diamond cubic Si, defect pair of substitutional C and an interstitial N atom, net spin 1 μB at charge 0 and 0 μB at charge -1 by r2SCAN + one-dimensional multiphonon theory with HSE06 coupling (remark: such values missed their lab check badly, and real capture can be far faster) => direct MPE electron capture cross section at 300 K (initial charge 0) 1.2e-14 cm²
4H-SiC, defect pair of a C self-interstitial and an interstitial O atom, net spin 0 μB at charge 0 and 1 μB at charge -1, in a metastable form at charge 0 by r2SCAN + one-dimensional multiphonon theory with HSE06 coupling (remark: such values missed their lab check badly, and real capture can be far faster) => direct MPE electron capture cross section at 300 K (initial charge 0) 2.4e-17 cm²
zinc-blende GaAs (F4̄3m, cubic), interstitial Ta atom, net spin 3 μB at charge +2 and 2 μB at charge +1 by HSE06 + one-dimensional multiphonon theory (remark: from an extrapolated curve; other routes probably dominate; such values missed their lab check badly, and real capture can be far faster) => direct MPE electron capture cross section at 300 K (initial charge +2) 3.6e-16 cm², direct MPE electron capture cross section at 150 K (initial charge +2) 6.3e-17 cm², direct MPE electron capture cross section at 450 K (initial charge +2) 6.7e-16 cm², direct multiphonon electron capture coefficient at 300 K for the defect in charge state +2 1.7e-08 cm³/s, local Arrhenius activation energy of the electron-capture cross-section σn at about 300 K, trap charge +2 before capture 0.05 eV
wurtzite AlN (P63mc), Ca on Al's site next to a vacancy of N, net spin 1 μB at charge +1 and 0 μB at charge 0 by HISS + one-dimensional multiphonon theory with HSE06 coupling (remark: such values missed their lab check badly, and real capture can be far faster) => direct nonradiative multiphonon hole capture cross section at T = 300 K, initial charge state 0 1.7e-17 cm²